{"compound": "IrLa4Pd2", "space_group": "C2/m", "method": "DFT-r2SCAN", "second-order elastic constant C11 [GPa]": 82.0, "second-order elastic constant C12 [GPa]": 55.3, "second-order elastic constant C13 [GPa]": 33.9, "second-order elastic constant C22 [GPa]": 81.6, "second-order elastic constant C23 [GPa]": 56.5, "second-order elastic constant C33 [GPa]": 63.8}
{"compound": "YPt4Al", "space_group": "Cmmm", "method": "DFT-r2SCAN", "second-order elastic constant C44 [GPa]": 25.6, "second-order elastic constant C55 [GPa]": 107, "second-order elastic constant C66 [GPa]": 50.2}
{"compound": "CN3O2Ti6", "space_group": "C2/m", "method": "DFT-r2SCAN", "second-order elastic constant C46 [GPa]": 22.3}
{"compound": "H6K2Zr", "space_group": "Ama2", "method": "DFT-r2SCAN", "second-order elastic constant C44 [GPa]": 22.9, "second-order elastic constant C55 [GPa]": 12.6, "second-order elastic constant C66 [GPa]": 21.4}
{"compound": "AuCuSe3", "space_group": "Pnma", "method": "DFT-r2SCAN", "second-order elastic constant C11 [GPa]": 78.8, "second-order elastic constant C12 [GPa]": 30.4, "second-order elastic constant C13 [GPa]": 23.8, "second-order elastic constant C22 [GPa]": 106, "second-order elastic constant C23 [GPa]": 20.9, "second-order elastic constant C33 [GPa]": 42.5}
{"compound": "AgAs4Ba2Cu3", "space_group": "P-4m2", "method": "DFT-r2SCAN", "second-order elastic constant C11 [GPa]": 107, "second-order elastic constant C12 [GPa]": 62.4, "second-order elastic constant C13 [GPa]": 53.6, "second-order elastic constant C33 [GPa]": 110, "second-order elastic constant C44 [GPa]": 47.9, "second-order elastic constant C66 [GPa]": 30.8}
{"compound": "BBaCaFO3", "space_group": "Cm", "method": "DFT-r2SCAN", "second-order elastic constant C46 [GPa]": 1.1}
{"compound": "F4Hf", "space_group": "P21/c", "method": "DFT-r2SCAN", "second-order elastic constant C11 [GPa]": 162, "second-order elastic constant C12 [GPa]": 105, "second-order elastic constant C13 [GPa]": 73.9, "second-order elastic constant C22 [GPa]": 154, "second-order elastic constant C23 [GPa]": 81.7, "second-order elastic constant C33 [GPa]": 210}
{"compound": "Mo2Ta6Ti", "space_group": "C2/m", "method": "DFT-r2SCAN", "second-order elastic constant C11 [GPa]": 309, "second-order elastic constant C12 [GPa]": 145, "second-order elastic constant C13 [GPa]": 145, "second-order elastic constant C22 [GPa]": 316, "second-order elastic constant C23 [GPa]": 148, "second-order elastic constant C33 [GPa]": 296}
{"compound": "Zr3Ni2IrZn3", "space_group": "P-62m", "method": "DFT-r2SCAN", "second-order elastic constant C11 [GPa]": 232, "second-order elastic constant C12 [GPa]": 126, "second-order elastic constant C13 [GPa]": 127, "second-order elastic constant C33 [GPa]": 158, "second-order elastic constant C44 [GPa]": 69.2}
{"compound": "FeSi4Y2", "space_group": "Amm2", "method": "DFT-r2SCAN", "second-order elastic constant C11 [GPa]": 202, "second-order elastic constant C12 [GPa]": 39.0, "second-order elastic constant C13 [GPa]": 65.6, "second-order elastic constant C22 [GPa]": 190, "second-order elastic constant C23 [GPa]": 43.7, "second-order elastic constant C33 [GPa]": 101}
{"compound": "GaInSr", "space_group": "C2/m", "method": "DFT-r2SCAN", "second-order elastic constant C44 [GPa]": 33.2, "second-order elastic constant C55 [GPa]": 21.9, "second-order elastic constant C66 [GPa]": 31.3, "second-order elastic constant C15 [GPa]": 0.4, "second-order elastic constant C25 [GPa]": 9.7, "second-order elastic constant C35 [GPa]": -8.4}
{"compound": "Y6In2O", "space_group": "Fm-3m", "method": "DFT-r2SCAN", "second-order elastic constant C11 [GPa]": 95.2, "second-order elastic constant C12 [GPa]": 50.4, "second-order elastic constant C44 [GPa]": 41.1}
{"compound": "L12 Pt3Y", "method": "DFT-r2SCAN", "second-order elastic constant C11 [GPa]": 262, "second-order elastic constant C12 [GPa]": 148, "second-order elastic constant C44 [GPa]": 91.4}
{"compound": "TaW2Mo", "space_group": "Immm", "method": "DFT-r2SCAN", "second-order elastic constant C11 [GPa]": 492, "second-order elastic constant C12 [GPa]": 176, "second-order elastic constant C13 [GPa]": 172, "second-order elastic constant C22 [GPa]": 454, "second-order elastic constant C23 [GPa]": 223, "second-order elastic constant C33 [GPa]": 437}
{"compound": "Ca2NbPt3Ge4", "space_group": "P-4m2", "method": "DFT-r2SCAN", "second-order elastic constant C11 [GPa]": 146, "second-order elastic constant C12 [GPa]": 97.6, "second-order elastic constant C13 [GPa]": 102, "second-order elastic constant C33 [GPa]": 177, "second-order elastic constant C44 [GPa]": 35.0, "second-order elastic constant C66 [GPa]": 42.3}
{"compound": "BiRh2SbTi2", "space_group": "Pm", "method": "DFT-r2SCAN", "second-order elastic constant C11 [GPa]": 218, "second-order elastic constant C12 [GPa]": 109, "second-order elastic constant C13 [GPa]": 109, "second-order elastic constant C22 [GPa]": 218, "second-order elastic constant C23 [GPa]": 110, "second-order elastic constant C33 [GPa]": 216}
{"compound": "La2ZnVO6", "space_group": "P21/c", "method": "r2SCAN+U", "second-order elastic constant C44 [GPa]": 81.0, "second-order elastic constant C55 [GPa]": 77.7, "second-order elastic constant C66 [GPa]": 58.2, "second-order elastic constant C15 [GPa]": -9.0, "second-order elastic constant C25 [GPa]": 0.5, "second-order elastic constant C35 [GPa]": -2.0}
{"compound": "LaY2Ga4", "space_group": "Immm", "method": "DFT-r2SCAN", "second-order elastic constant C11 [GPa]": 151, "second-order elastic constant C12 [GPa]": 42.2, "second-order elastic constant C13 [GPa]": 31.4, "second-order elastic constant C22 [GPa]": 120, "second-order elastic constant C23 [GPa]": 38.5, "second-order elastic constant C33 [GPa]": 160}
{"compound": "K2MnF5·H2O", "space_group": "P21/m", "method": "r2SCAN+U", "second-order elastic constant C46 [GPa]": 2.8}
{"compound": "GeO4Pd", "space_group": "C2/m", "method": "r2SCAN+rVV10", "second-order elastic constant C11 [GPa]": 52.9, "second-order elastic constant C12 [GPa]": 27.9, "second-order elastic constant C13 [GPa]": 39.5, "second-order elastic constant C22 [GPa]": 371, "second-order elastic constant C23 [GPa]": 94.4, "second-order elastic constant C33 [GPa]": 392}
{"compound": "Ba2GaSn6", "space_group": "Fm-3m", "method": "DFT-r2SCAN", "second-order elastic constant C11 [GPa]": 59.0, "second-order elastic constant C12 [GPa]": 14.9, "second-order elastic constant C44 [GPa]": 5.8}
{"compound": "β-NaO7P2Ti", "method": "r2SCAN+U", "second-order elastic constant C11 [GPa]": 144, "second-order elastic constant C12 [GPa]": 44.7, "second-order elastic constant C13 [GPa]": 57.6, "second-order elastic constant C22 [GPa]": 86.5, "second-order elastic constant C23 [GPa]": 49.7, "second-order elastic constant C33 [GPa]": 146}
{"compound": "AsBaFGa", "space_group": "P4/nmm", "method": "DFT-r2SCAN", "second-order elastic constant C11 [GPa]": 69.4, "second-order elastic constant C12 [GPa]": 56.7, "second-order elastic constant C13 [GPa]": 35.5, "second-order elastic constant C33 [GPa]": 49.4, "second-order elastic constant C44 [GPa]": 22.0, "second-order elastic constant C66 [GPa]": 22.2}
{"compound": "MgO7S2", "space_group": "P-1", "method": "DFT-r2SCAN", "second-order elastic constant C11 [GPa]": 91.4, "second-order elastic constant C12 [GPa]": 24.1, "second-order elastic constant C13 [GPa]": 23.7, "second-order elastic constant C22 [GPa]": 70.3, "second-order elastic constant C23 [GPa]": 33.8, "second-order elastic constant C33 [GPa]": 62.6}
{"compound": "MgO6V2", "space_group": "C2/c", "method": "DFT-r2SCAN", "second-order elastic constant C46 [GPa]": -4.3}
{"compound": "CdC12N2H10Br2", "space_group": "P-1", "method": "r2SCAN+rVV10", "second-order elastic constant C24 [GPa]": 30.1, "second-order elastic constant C25 [GPa]": 6.9, "second-order elastic constant C26 [GPa]": 8.1, "second-order elastic constant C34 [GPa]": 23.0, "second-order elastic constant C35 [GPa]": -0.6, "second-order elastic constant C36 [GPa]": 6.7}
{"compound": "half-Heusler MgPdSb", "method": "DFT-r2SCAN", "second-order elastic constant C11 [GPa]": 127, "second-order elastic constant C12 [GPa]": 72.3, "second-order elastic constant C44 [GPa]": 35.3}
{"compound": "RhYZn", "space_group": "Pnma", "method": "DFT-r2SCAN", "second-order elastic constant C44 [GPa]": 49.6, "second-order elastic constant C55 [GPa]": 31.4, "second-order elastic constant C66 [GPa]": 26.8}
{"compound": "AuLaSe3Sr", "space_group": "Cmcm", "method": "r2SCAN+rVV10", "second-order elastic constant C11 [GPa]": 104, "second-order elastic constant C12 [GPa]": 37.5, "second-order elastic constant C13 [GPa]": 23.9, "second-order elastic constant C22 [GPa]": 70.7, "second-order elastic constant C23 [GPa]": 34.3, "second-order elastic constant C33 [GPa]": 85.7}
{"compound": "B3H12KSr", "space_group": "Pna21", "method": "DFT-r2SCAN", "second-order elastic constant C44 [GPa]": 6.8, "second-order elastic constant C55 [GPa]": 10.1, "second-order elastic constant C66 [GPa]": 6.4}
{"compound": "CuLa4Si3", "space_group": "Pmm2", "method": "DFT-r2SCAN", "second-order elastic constant C44 [GPa]": 32.7, "second-order elastic constant C55 [GPa]": 21.4, "second-order elastic constant C66 [GPa]": 51.6}